Simulation summary

## Nb4N3 [I4/mmm], vacancy-assisted gold migration, substituting for Nb, as a complex with a vacant Nb site
r2SCAN meta-GGA results
Bader charge on Au at the saddle point: -0.47 e
m_Au at the TS: 0 μB
relaxation volume at the saddle point: 3.9 Å^3
d_min(Au-N) at the TS: 2.47 angstrom
d_min(Au-Nb) at the TS: 2.65 angstrom

## molybdenum monocarbide (MoC) [P-6m2], vacancy-assisted gold migration, substituting for Mo, as a complex with a vacant Mo site
r2SCAN meta-GGA results
Bader charge of Au in the lowest-energy configuration: 0.12 e
local magnetic moment on Au in the most stable configuration: 0 μB
defect relaxation volume in the ground state: 1.5 Å^3
d_min(Au-C) in the lowest-energy configuration: 2.18 angstrom

## tantalum nitride (TaN) [P-62m], vacancy-assisted gold migration, substituting for Ta, as a complex with a vacant Ta site
r2SCAN meta-GGA results
Bader charge on Au at the saddle point: -0.32 e
m_Au at the TS: 0 μB
relaxation volume at the saddle point: 1.4 Å^3
d_min(Au-N) at the TS: 2.10 angstrom
d_min(Au-Ta) at the TS: 2.65 angstrom

## niobium diboride (NbB2) [P6/mmm], vacancy-assisted gold migration, substituting for Nb, as a complex with a vacant Nb site
r2SCAN meta-GGA results
Bader charge on Au at the saddle point: -0.50 e
m_Au at the TS: 0.01 μB
relaxation volume at the saddle point: 10.0 Å^3
d_min(Au-B) at the TS: 2.10 angstrom